DFT results

Formula, Theory, Remark, Energy of the surface-bond-breaking configuration relative to the lowest-energy intact configuration [eV]
Re_5 cluster on the clean m-HfO2(-111) surface, r2SCAN+rVV10, "this method missed its lab check; reactions weren't searched for, so a lower one may exist", -0.03
supported Fe_6 cluster on 1L PtSe2 (1T polytype), r2SCAN+rVV10, "this method missed its lab check; reactions weren't searched for, so a lower one may exist", -6.82